Simulation summary

With PET-OMAD-S (machine-learned potential), we obtain for Sn4S2TeSe5 (Pm) (remark: doubtful: it includes the strain energy of another functional's geometry) an enthalpy of mixing ΔH_mix from the P2/m end members Sn2SSe3 and Sn2STe3 of 8.822 meV atom⁻¹.

Calculations on Sn4S2Te5Se (Pm, No. 6) with PET-OMAD-S (machine-learned potential) (remark: doubtful: it includes the strain energy of another functional's geometry) yield an enthalpy of mixing ΔH_mix from the P2/m end members Sn2SSe3 and Sn2STe3 of 6.965 meV atom⁻¹.